Computed values

MACE-MPA-0 (machine-learned potential) gives Al3Y2GaN6 (P-6m2) a GH of 54.70 GPa, a VRH Young's modulus of 143.2 GPa, an elastic stiffness c11 of 172.2 GPa, an elastic stiffness c12 of 114.1 GPa, an elastic stiffness c13 of 89.83 GPa and an elastic stiffness c33 of 190.5 GPa.
vdW-DF3-opt1 predicts that Ba3MgSe4 (Pm-3m, No. 221) has a GH of 23.48 GPa, a VRH Young's modulus of 59.61 GPa, a Poisson's ratio (Voigt–Reuss–Hill average) of 0.269, a polycrystalline longitudinal elastic wave velocity vl of 3.952 km s⁻¹, a shear sound speed (polycrystalline) of 2.221 km s⁻¹ and a Debye temperature from elastic constants of 229.9 K.
PET-OMat-S (machine-learned potential) gives MgZn4SeTe4 (Imm2, No. 44) a GH of 19.63 GPa, a VRH Young's modulus of 51.00 GPa, a Poisson's ratio (Voigt–Reuss–Hill average) of 0.299, a polycrystalline longitudinal elastic wave velocity vl of 3.712 km s⁻¹, a shear sound speed (polycrystalline) of 1.988 km s⁻¹ and a Debye temperature from elastic constants of 214.5 K.
DFT-PBEsol gives NbIrSn (F-43m, No. 216) a GH of 75.57 GPa, a VRH Young's modulus of 200.2 GPa, an elastic stiffness c11 of 283.5 GPa, an elastic stiffness c12 of 144.0 GPa and an elastic stiffness c44 of 79.69 GPa.